First-principles data

| compound | theory | remark | result |
|---|---|---|---|
| tetragonal BaNb7O9 (001)/rock-salt MgO (100) | r2SCAN+rVV10 | this method failed a lab check: work of separation | ideal work of separation 1.95 J m⁻² |
| hexagonal Ti (10-11) on a cubic BaO (100) substrate | r2SCAN+rVV10 with HSE06 band edges | this method failed a lab check: a barrier's change between two metals on one substrate | Ec − EF at the interface 0.142 eV; EF − Ev at the interface 3.08 eV |